Simulation summary

HSE gives substitutional vanadium on the Al site in sapphire (alumina) (charge 0, spin 1, about C3 symmetry, nucleus: Al with 6 O at 1.85 to 1.97 Å, 3.52 Å from the atom with the most spin, mean of 6 alike) (remark: the isotropic part lacks core polarization) an isotropic hyperfine parameter a for ²⁷Al of 3.08 MHz and a ²⁷Al anisotropic hyperfine constant b (A∥ = a + 2b) of 0.61 MHz. r²SCAN on HSE06 geometries predicts that a Hf–Zr defect pair (Hf(Al)–Zr(Al)) in wurtzite aluminum nitride [P6_3mc, No. 186] (charge -1, spin 1/2, about Cs symmetry, nucleus: Al with 4 N at 1.80 to 1.92 Å, 3.22 Å from the atom with the most spin, mean of 2 alike) (remark: the isotropic part lacks core polarization) has an isotropic hyperfine parameter a for ²⁷Al of 26.2 MHz and a ²⁷Al anisotropic hyperfine constant b (A∥ = a + 2b) of 1.51 MHz.